Simulation summary

Compound  Space group  Case  Theory  Remark  Specific surface energy [J/m^2]
trigonal YFeSb2O6  P-31c, trigonal  (0001) slab  r2SCAN+U  -  0.03
RbPt3In5Ga  P3m1  (0001) surface, another cut  r2SCAN+rVV10  -  0.50
Pt2GeSi  P21/c  (100) surface  r2SCAN  -  0.75
half-Heusler NbRuSb  F-43m, cubic  (210) slab  r2SCAN  -  2.16
rhombohedral Pb16HgZr15O48  R3, rhombohedral  (10-14) slab  r2SCAN  -  1.06
LiSr4BiTe3  P-3m1  (10-15) surface  r2SCAN+rVV10  -  0.51
tetragonal KPdVO4  P4/n, tetragonal  (001) slab  r2SCAN+rVV10  -  0.18
La7Ti8Sb8O45(BO3)  P3  (10-11) surface  r2SCAN  may be polar  0.98
tetragonal FePd3  P4/mmm, tetragonal  (102) slab  r2SCAN  -  1.60
rhombohedral LaCd12Zn3NTe15  R3m, rhombohedral  (31-42) slab  r2SCAN  -  0.41
orthorhombic Rb2GeCl4  P2_12_12, orthorhombic  (010) slab, differently terminated  r2SCAN+rVV10  -  0.19
rhombohedral ordered Ga0.5Al0.5Sb  R3m, rhombohedral  (01-18) slab  r2SCAN+rVV10  -  0.73